First-principles data

gaseous SiFCl2I⁺, doublet, cation of: dichlorofluoroiodosilane by ωB97X-D3(BJ) => smallest Cl-Si-I angle 98 degrees, largest Cl-Si-I angle 107 degrees, F-Si-I angle 103 degrees